Calculated properties

- Al2LaNi in Cmmm, +0.75% biaxial strain in the (001) plane: SevenNet-l3i5 (machine-learned potential) mean atomic volume 20.5 Å³ per atom